| Crystal | Symmetry | Case | Theory | Remark | Result |
|---|---|---|---|---|---|
| hexagonal Zr3Ti3Sn2Si | P-62m | - | r²SCAN-L | doubtful: it includes the strain energy of another functional's geometry | formation energy -0.6 eV per atom |
| monoclinic Au2CuSn4 | C2/m | - | DFT (r2SCAN) | - | lattice constant a 12.77 Å; lattice constant b 4.186 Å; lattice constant c 7.081 Å; density 9.816 g/cm³; mean distance to the nearest neighbour 2.700 Å; β of the conventional cell 123.6 ° |
| rhombohedral HfSn3S7Se | R3m | -2.4% biaxial strain in the (0001) plane | M06-2X | - | calculated smallest direct gap 3.961 eV |
| rhombohedral Sn2Ge2Si3 | R3m | +0.8% biaxial strain in the (0001) plane | BEEF-vdW | - | energy relative to the unstrained cell 1.280 meV/atom; mean in-plane stress, positive in tension 1.048 GPa |
| triclinic C2H5N11O2 | P-1 | at 1.5 GPa | M05-2X | - | calculated smallest direct gap 6.196 eV |
| tetragonal Fe6Co2PdNi | P4mm | - | MACE-MPA-0 (machine-learned potential) | without LO-TO splitting | highest zone-center phonon frequency 255 cm⁻¹ |
| monoclinic InAl2GaAs2P2 | Cm | - | WC | - | calculated band gap 0.9 eV |
| Zr2Pd2InP | I-42d | +1.5% biaxial strain in the (100) plane | DFT (r2SCAN) | - | volume 20 Å³ per atom |
| C4H10Cl2N6O4Zn | P21/c | at 8 GPa | DD-RSH-CAM | - | calculated band gap 8.1 eV |
| In7GaAs4Bi4 | Pm | +1% uniaxial strain along [010], other dimensions held | DFT (PBEsol) | - | calculated band gap 0.0 eV |
| alpha-CF4 | C2/c | +1% biaxial strain in the (001) plane | GW (G0W0@r²SCAN) | - | calculated smallest direct gap 14.66 eV |
| α-Sr2VO4 | - | -1.5% biaxial strain in the (100) plane | LAK | - | net magnetic moment 0.1 μB per atom |